Computed values

We ran r2SCAN+rVV10 on orthorhombic silver bismuth telluride [Pnma] and found that its hull distance is 62 meV per atom, its cohesive energy of the solid is 2.82 eV/atom, its volumetric mass density is 7.37 g/cm³ and its ΔH_f (incl. SOC) is -0.082 eV/atom. In experiments on AgBiTe2 (room-temperature phase, hexagonal), the density is 8.3 g/cm³ (298 K, not thermodynamically stable, X-ray).